DFT results

| formula | space group | case | functional | remark | result |
|---|---|---|---|---|---|
| monoclinic ZrO2 | P2_1/c, monoclinic | O–Ge defect pair (O_i–Ge_Zr), charge +2, on the O site with 3 Zr at 2.05 to 2.16 Å, atom: Zr with 8 O at 2.06 to 2.34 Å, 2.3 Å from the defect | PBEsol ΔSCF on r2SCAN geometries | such values missed their lab check, which had only other elements | Zr 3d XPS chemical shift relative to the defect-free host 0.50 eV |
| a-ZrO2-coated a-Al2O3 | - | Zr atom (bonded to 5 O at 1.99 to 2.32 Å; 2.3 Å from the defect's centre; 2.0 Å into the amorphous ZrO2 from the interface) at an O vacancy (charge +2; 3.1 Å into the amorphous ZrO2 from the interface) in a stack | HSE06 ΔSCF | atoms' shifts narrowly missed their lab check; one small model of the interface; includes a wider rearrangement of the stack | core-level shift (CLS) of Zr 3d from its mean binding energy inside the pristine (defect-free) amorphous ZrO2 0.99 eV |
| HfZrO4 | Pc, monoclinic | O–H defect pair (O_i–H_i), polar orthorhombic phase, Hf and Zr in alternate (001) planes, charge -1, on the O site with 2 Hf at 2.04 to 2.14 Å and 1 Zr at 2.17 Å, atom: Zr with 8 O at 2.06 to 2.31 Å, 2.2 Å from the defect | PBEsol ΔSCF on r2SCAN geometries | such values missed their lab check, which had only other elements | Zr 3d XPS chemical shift relative to the defect-free host -0.30 eV |
| (100)-oriented orthorhombic Hf0.5Zr0.5O2 on amorphous SiO2 | - | Zr atom (bonded to 7 O at 2.03 to 2.50 Å; 3.0 Å from the defect's centre; 3.6 Å into the orthorhombic Hf0.5Zr0.5O2 from the interface) at interstitial H (charge +1; 4.0 Å into the orthorhombic Hf0.5Zr0.5O2 from the interface) in a stack | PBEsol ΔSCF on HSE06 geometries | atoms' shifts narrowly missed their lab check; one small model of the interface; the alloy is an ordered stand-in | Zr 3d binding energy shift with respect to the same atom without the defect 0.16 eV; initial-state term of ΔEB(Zr 3d) relative to the same atom in the defect-free model 0.18 eV; final-state (screening) contribution to the Zr 3d binding energy shift relative to the same atom in the defect-free structure -0.02 eV |